Computed values

Nb in Im-3m
functional: hybrid DFT (HSE06)
DOS within ~0.4 eV of E_F: 1.223 states/eV per atom

Co3Ir5Ru4 in P3m1, no. 156
functional: SCAN+rVV10
DOS within ~0.4 eV of E_F: 0.936 states/eV per atom
spin polarization P close to the Fermi level: -0.40 %
largest single-site spin moment (m_max): 1.883 μB

PdFe2Nb in P4/mmm, no. 123, neutral antisite Fe on the Nb sublattice, 32-site supercell
functional: DFT (PBEsol)
DOS within ~0.4 eV of E_F: 0.900 states/eV per atom
spin polarization P close to the Fermi level: -58.86 %
total magnetization of the cell: 28.55 μB
largest single-site spin moment (m_max): 2.854 μB

BiGa2Sr5 in I4/mcm, no. 140, Sn on the Ga site (site 2 of 2), 25% Sn doping
functional: BLYP
DOS within ~0.4 eV of E_F: 0.742 states/eV per atom